Computed values

| compound | space group | system | method | remark | result |
|---|---|---|---|---|---|
| zinc-blende boron phosphide | F-43m, #216 | substitutional chromium on the boron site, charge +1, 2 unpaired electrons, no free-carrier scattering, 1e20 defects/cm³ | HSE06 (partly with r2SCAN force constants) + T-matrix and Boltzmann transport | the same calculation in r2SCAN missed its lab check on dopants that give free carriers; leaves out scattering by the defect's spin or reorientation; from a small supercell, whose images affect the defect strongly | phonon thermal conductivity at 300 K with the defect's mass mismatch but unchanged force constants 233 W/(m·K); κ_L (300 K, defect IFC perturbation only) 185 W/(m·K) |
| quartz (silicon dioxide) | P3221, #154 | complex formed by substitutional tin on the silicon site and fluorine at an interstitial site, charge 0, spin 1/2, about C1 symmetry | HSE06 | HSE06, which gave the structure, may spread the hole too far | spin population summed over all F atoms 0.26 electrons; spin population summed over all O atoms 0.75 electrons; spin population summed over all Si atoms 0.00 electrons; spin population summed over all Sn atoms -0.01 electrons |
| the gas-phase reaction CH3CHNCH3 → CH3CHN + CH3 | - | - | a collision-limit estimate on r2SCAN-D4//PBE0-D3(BJ) with Lindemann falloff | not checked against measurements | log₁₀ k_ub (s⁻¹), upper bound at T = 300 °C and p(N2) = 100 Pa -7.1 |
| bare, unpassivated NiSi(010) (space group No. 62, Pnma setting, b shortest) | - | surface Ni atom (bonded to 5 Si; 0.1 Å below the surface's top heavy atom; one of 4 alike) | r2SCAN ΔSCF on r2SCAN+rVV10 geometries | its lab check passed, but had no case like this; the thin slab distorts; the surface is metastable, as it has a lower form; its calibration, in a metal, may not carry over | Fermi-referenced Ni 2p3/2 XPS binding energy calibrated to a single measured peak 852.82 eV |
| thermal Ru ALD on Ru(0001) using a Ru(EtCp)2/O2/H2 pulse sequence | - | doses: 10 Pa for 2 s then 100 Pa for 10 s then 100 Pa for 10 s, with 5 s purges | a mean-field microkinetic model on rev-vdW-DF2 (worse than guessing on published processes) | this model missed its lab check; the model has no sink for the precursor's carbon, so any that stays limits growth; no growth of Ru, with solid RuO2 favoured; that may be false, as this functional puts deposition too far uphill | net per-cycle Ru growth at 100 °C 0.00 atoms/nm² |
| V_O near the a-HfO2/a-In2O3 interface | - | 0.5 Å into the amorphous In2O3 from interface 2, at a site bonded to 1 Hf + 2 In | HSE06 | one site in one model; this method missed its lab check | a_iso (115In, atom with the most spin, q = +1) 7084.9 MHz |
| gaseous PH2(SMe)⁻ | - | doublet, anion of: (methanethiolato)phosphine | ωB97X-D3(BJ) | the ion is at best metastable | Hirshfeld charge of the phosphorus atom -0.30 e; net Hirshfeld charge on each monatomic H ligand of the central P -0.05 e; Hirshfeld charge on the methanethiolato ligand -0.59 e; spin population (Hirshfeld) of the phosphorus atom 0.58; Hirshfeld spin population on each terminal H atom bonded to the central P 0.02; Hirshfeld spin population on the methanethiolato ligand 0.37 |
| C2H5* on the Mo/N-terminated β-Mo2N(001) surface | - | - | optB88-vdW//rev-vdW-DF2 | the same calculation in rev-vdW-DF2 missed its lab check | E_f (vs. CH4(g), H2(g)) 0.72 eV |
| a-InGaZnO4 functionalized with OH at 6.9 groups/nm² | - | surface O atom (bonded to H and 2 Zn, and to Mg of the adsorbate; 1.8 Å below the adsorbate-free surface's top heavy atom) beside the adsorbed product of the step O-H* + O-Mg(C5H5)* → (O)2Mg* + CpH (earlier: MgCp2 binds at O-H and loses Cp as CpH), coverage 0.86 per nm² | r2SCAN+rVV10 | one small patch, and a learned potential made the glass; the surface is metastable, as it has a lower form; the product may have lower forms | interatomic distance between bonded O and H atoms 0.96 Å; shortest O-Zn bond distance 1.98 Å; longest O–Zn bond length 2.06 Å; length of the O-Mg bond to the adsorbed species 2.14 Å |
| amorphous Si3N4 with surface densities of 4.3 NH2 and 4.3 NH per nm² | - | reaction N-H* + Hf(NMe2)4 → N-Hf(NMe2)3* + HNMe2 (Hf(NMe2)4 = tetrakis(dimethylamido)hafnium) at a full inhibitor layer of butanoic acid (bound by nPrCOOH + NH2* → C4H7O2* + NH3; 4.3 per nm²), less one molecule per cell,, 1.16 nm² cell | optB88-vdW//r2SCAN+rVV10 | not checked against measurements; an unconfirmed saddle; its edge-sharing tetrahedra may be unusually reactive; one patch of a glass that a learned potential made; the slab has a lower form | apparent activation energy relative to the separated reactants 1.09 eV; transition-state energy relative to the adsorbed state 2.07 eV; ΔE_TS = E_TS(with inhibitor) − E_TS(without inhibitor), best site on each surface 2.03 eV |
| fragmentation of Ir(211)-bound BH2OC(CF3)(CHC(CF3)(O)) into BH2 and hexafluoroacetylacetonate (hfac) adsorbates | - | hfac: hexafluoroacetylacetonate | harmonic transition-state theory on RPBE//rev-vdW-DF2 | a lower path, on which other bonds change too, may exist; the barrier may be far too high, as the path may not begin at the reactant's lowest pose; further bonds break past the saddle | log10 of the reverse rate coefficient in s⁻¹ per surface site at 300 °C, for unit coverages of the reacting species 3.8; log10 of the reaction probability per gas-surface collision at 300 °C -1.5 |
| ligand dissociation step Ni(cyclo[CCHCHCHCH])(NO)(ad) → cyclo[CCHCHCHCH](ad) + Ni(NO)(ad) on the Si-terminated (111) facet of NiSi2 | - | - | optB88-vdW//rev-vdW-DF2 | this method puts whole depositions too far uphill | ΔE of reaction with adsorbates at infinite separation 0.54 eV |